{"formula": "LuAlTa2O8", "sg": "Immm", "xc": "DFT-PBEsol", "remark": "doubtful: the cell and its end members may not have kept one structure", "ΔH_mix relative to AlTaO4 (Cmmm) and LuTaO4 (Cmmm) [meV per atom]": 10.05}